First-principles data

[PBEsol] TaCrSi3C5 (No. 156): magnetic moment = 0.15 μB per atom
[BLYP] LiTiPb2O6 (No. 146): electronic DOS in a window of about ±0.2 eV centered on the Fermi energy = 0.296 states/eV per atom
[HSE06+D3] Sb2Sc2Se3Te3 (No. 160), -0.5% biaxial strain in the (0001) plane: computed energy band gap = 0.84 eV
[RS-DDH] TlNiAlF6 (No. 149), +3.6% biaxial strain in the (0001) plane, other dimensions held: maximum local spin moment = 1.831 μB
[PBEsol] Mn4Pt2CuAu (No. 21): ΔH_f = -0.18 eV atom⁻¹
[LDA] Cr4GaTe4Se4 (F-43m) (remark: doubtful: it includes the strain energy of another functional's geometry): ΔH_f = -0.36 eV atom⁻¹
[r²SCAN] InGa4P3Sb2 (No. 44): conduction-band effective mass = 0.07 m_e
[PBEsol] SiGe3 (P-4m2) (remark: without LO-TO splitting): ω_max(Γ) = 392 cm^-1